Computed values

formula	space group	theory	result
α-USi2	-	r2SCAN	mean U Bader volume 20.8 Å^3; mean Si Bader volume 17.6 Å^3
AcZrAsO2	Cmcm	r2SCAN	mean Ac Bader volume 21.5 Å^3; mean Zr Bader volume 12.6 Å^3; mean As Bader volume 29.4 Å^3; mean O Bader volume 14.1 Å^3
SrCa2Cu9	R-3m	r2SCAN	mean Sr Bader volume 17.4 Å^3; mean Ca Bader volume 13.6 Å^3; mean Cu Bader volume 16.8 Å^3
Sr3CoNbO7	I41cd	r2SCAN+U	mean Sr Bader volume 16.5 Å^3; mean Co Bader volume 7.7 Å^3; mean Nb Bader volume 8.8 Å^3; mean O Bader volume 13.7 Å^3
Cs4CeNp3Se8	R-3m	r2SCAN+rVV10	mean Cs Bader volume 38.3 Å^3; mean Ce Bader volume 21.6 Å^3; mean Np Bader volume 22.7 Å^3; mean Se Bader volume 38.1 Å^3
Ac2Fe2Ge2C	C2/m	r2SCAN	mean Ac Bader volume 25.4 Å^3; mean Fe Bader volume 14.3 Å^3; mean Ge Bader volume 25.8 Å^3; mean C Bader volume 14.8 Å^3
Cs2SrBr2Cl2	I4/mmm	r2SCAN+rVV10	mean Cs Bader volume 41.3 Å^3; mean Sr Bader volume 17.8 Å^3; mean Br Bader volume 48.9 Å^3; mean Cl Bader volume 34.8 Å^3
EuNi5P3	Cmcm	r2SCAN	mean Eu Bader volume 17.8 Å^3; mean Ni Bader volume 11.0 Å^3; mean P Bader volume 15.3 Å^3
PrRh2P2	P4/nmm	r2SCAN	mean Pr Bader volume 18.4 Å^3; mean Rh Bader volume 16.8 Å^3; mean P Bader volume 15.7 Å^3
Sr5Rh3	P6_3/mcm	r2SCAN	mean Sr Bader volume 21.9 Å^3; mean Rh Bader volume 40.1 Å^3
TlGdCu2F8	I422	r2SCAN+U	mean Tl Bader volume 27.1 Å^3; mean Gd Bader volume 13.7 Å^3; mean Cu Bader volume 11.3 Å^3; mean F Bader volume 14.1 Å^3
rhombohedral AgBiSe2	-	r2SCAN	mean Ag Bader volume 19.9 Å^3; mean Bi Bader volume 23.8 Å^3; mean Se Bader volume 27.9 Å^3
FrLiSnF6	P312	r2SCAN	mean Fr Bader volume 41.8 Å^3; mean Li Bader volume 3.0 Å^3; mean Sn Bader volume 9.4 Å^3; mean F Bader volume 16.9 Å^3
FeNiPt6	P4/mmm	r2SCAN	mean Fe Bader volume 9.3 Å^3; mean Ni Bader volume 10.1 Å^3; mean Pt Bader volume 16.1 Å^3
Ta4W3Fe	Pmmm	r2SCAN	mean Ta Bader volume 14.7 Å^3; mean W Bader volume 18.8 Å^3; mean Fe Bader volume 14.7 Å^3
LiMoO2	C2/m	r2SCAN+U	mean Li Bader volume 3.1 Å^3; mean Mo Bader volume 11.8 Å^3; mean O Bader volume 12.8 Å^3
Li3AsO4	Pmn21	r2SCAN	mean Li Bader volume 3.0 Å^3; mean As Bader volume 7.6 Å^3; mean O Bader volume 16.5 Å^3
Ca3Y3Si4	Amm2	r2SCAN	mean Ca Bader volume 15.2 Å^3; mean Y Bader volume 20.5 Å^3; mean Si Bader volume 33.2 Å^3
Cs2PaOBr5	I4mm	r2SCAN+rVV10	mean Cs Bader volume 39.5 Å^3; mean Pa Bader volume 18.7 Å^3; mean O Bader volume 23.4 Å^3; mean Br Bader volume 39.5 Å^3
TiRuIrGa	F-43m	r2SCAN	mean Ti Bader volume 8.6 Å^3; mean Ru Bader volume 16.7 Å^3; mean Ir Bader volume 19.8 Å^3; mean Ga Bader volume 10.9 Å^3
NaLu(SeO4)2	C2/m	r2SCAN	mean Na Bader volume 9.0 Å^3; mean Lu Bader volume 12.0 Å^3; mean Se Bader volume 8.4 Å^3; mean O Bader volume 17.3 Å^3
Ti5NbSn2	I4/mmm	r2SCAN	mean Ti Bader volume 13.7 Å^3; mean Nb Bader volume 21.6 Å^3; mean Sn Bader volume 26.9 Å^3
Fr2LiYI6	Fm-3m	r2SCAN+rVV10	mean Fr Bader volume 46.1 Å^3; mean Li Bader volume 4.2 Å^3; mean Y Bader volume 15.6 Å^3; mean I Bader volume 51.6 Å^3
TiPtCuGa	F-43m	r2SCAN	mean Ti Bader volume 9.5 Å^3; mean Pt Bader volume 21.7 Å^3; mean Cu Bader volume 13.0 Å^3; mean Ga Bader volume 12.9 Å^3